First-principles data

According to r²SCAN, SrCaZr2O6 (space group P4/mmm) has a calculated bandgap of 3.9 eV.

According to LDA, ordered WSe0.5Te1.5 (space group P-6m2, hexagonal) (P3m1 ordered phase, 0% dissimilar pairs) has a hole effective mass m_h* harmonically averaged over directions of 0.602 m_e.

At the HSEsol level, Gd3CeO4 (space group Amm2, orthorhombic) (remark: doubtful: the run may have ended in a false, metastable or unconverged electronic or spin state) shows a total magnetic moment per atom of 3.2 μ_B/atom.

According to GGA-PBE, Ta5Ge3 (space group I4/mcm, tetragonal) (uniaxial [110] strain of +0.5%) has an average volume per atom of 17 Å^3/atom.